First-principles data

compound, case, functional, remark, result
Ru(0001) covered by a quarter monolayer of hcp-hollow O in a (2×2) structure, "band of the torsion of CH3 bonded to three Ru (one mode per cell) at the reacting site after the step AlMe3 → AlMe2* + Me*, 1.0 nm² supercell", r²SCAN+rVV10, such values missed their lab check in r2SCAN+rVV10; the product may have lower forms, "band position (harmonic approximation) 350 1/cm; harmonic freq. (deuterated, H → D) 255 1/cm"
α-cristobalite SiO₂(101) slab bearing 4.9 single silanols (≡Si-OH) per square nanometer of surface, "band of the rock of SiH3 bonded to O (2 modes per cell) at the reacting site after the step O-H* + SiH3(NiPr2) → O-SiH3* + HNiPr2, 1.6 nm² supercell", rev-vdW-DF2, "such values missed their lab check in r2SCAN+rVV10; another conformer than in r2SCAN+rVV10; the product may have lower forms; less sure, as it couples to atoms that were held", harmonic vibrational frequency (intensity-weighted average) 718 1/cm
amorphous InGaZnO₄ surface with 6.9 OH groups per nm², "band of the rock of CH3 bonded to C (the highest in wavenumber of 4 such; one mode per cell) at the reacting site before the step O-AlMe(OiPr)* + H2O → O-Al(OH)(OiPr)* + CH4 (earlier: AlMe2(OiPr) monomer binds at O-H and loses Me as CH4), 1.2 nm² supercell", DFT (PBEsol), "such values missed their lab check in r2SCAN+rVV10; one small patch, and a learned potential made the glass", band position (harmonic approximation) 1154 1/cm
"GaN(10-10), with one NH2 on each top Ga and one H on each top N", "band of the Ga-N stretch of NH2 bonded to Ga (2 modes per cell) at the reacting site after the step N-H* + HfCl4 → N-HfCl3* + HCl, 1.0 nm² cell", rev-vdW-DF2, the product may have lower forms, harmonic vibrational frequency (intensity-weighted average) 602 1/cm
otherwise clean Si(111)-2×2 with adatoms, "band of the Ge-H stretch of GeH bonded to three Si (one mode per cell) at the reacting site before the step Cl* + H* → HCl(g) (at an adatom and the nearest rest atom (Si-Cl and Ge-H)), 1.5 nm² supercell", DFT (PBEsol), -, band position (harmonic approximation) 2015 1/cm
β-Si3N4(0001) with 6.0 NH2 and 6.0 NH per nm², "band of the N-H stretch of hydrogen-bonded NH bonded to two B and Si (one mode per cell) at the reacting site after the step N-H* + B2H6 → N-B2H5* + H2, 1.5 nm² cell", r²SCAN+rVV10, such values missed their lab check in r2SCAN+rVV10; the product may have lower forms, "band position (harmonic approximation) 3143 1/cm; harmonic freq. (deuterated, H → D) 2300 1/cm"
"hydroxylated α-Al2O3(0001), with 15.3 bridging OH per nm²", "band of the symmetric C-H stretch of CH3 bonded to C (one mode per cell) at the reacting site after the step O-SiMe3* + ZnEt2 → O-ZnEt* + SiMe3Et (earlier: SiMe3(NMe2) binds at O-H and loses NMe2 as HNMe2), 1.4 nm² cell", r²SCAN+rVV10, such values missed their lab check in r2SCAN+rVV10; the product may have lower forms, "band position (harmonic approximation) 2973 1/cm; anharmonic wavenumber ν̃_anh (Morse approximation) 2842 1/cm; harmonic freq. (deuterated, H → D) 2134 1/cm"
bare buckled-dimer Ge(100)-p(2×2) surface, "band of the skeletal bend at Ge bonded to three Ge and N (one mode per cell) at the reacting site after the step Hf(NEtMe)4 → Hf(NEtMe)3* + NEtMe*, 1.3 nm² supercell", r²SCAN+rVV10, the product may have lower forms, "band position (harmonic approximation) 320 1/cm; harmonic freq. (deuterated, H → D) 288 1/cm"